First-principles data

beta-Si3N4 [P63/m], Ge on Si's site next to Mg on Si's site, charge -1, spin 1/2, about Cs symmetry, nucleus: N with 3 Si at 1.74 to 1.77 Å, 2.85 Å from the atom with the most spin, mean of 2 alike
functional: HSE
net p spin on the atom (in its PAW sphere): 0.056 electrons

In-Ga-O in the amorphous phase (In:Ga at. ratio 1:2), Ga atom (bonded to 5 O; to 4 O without the defect; 2.35 Å from the defect) at interstitial H (charge -1; as a hydroxyl; nearest metals Ga at 2.4 Å, Ga at 2.6 Å, In at 2.7 Å, Ga at 2.9 Å and In at 2.9 Å)
functional: LAK on r²SCAN geometries
remark: such values missed their lab check; a learned potential made the glass; metals trap two of the electrons, and in HSE06 such forms are almost never as stable as charge +1; includes a lasting rearrangement of the glass
quadrupole coupling C_Q of ⁷¹Ga: 19.0 MHz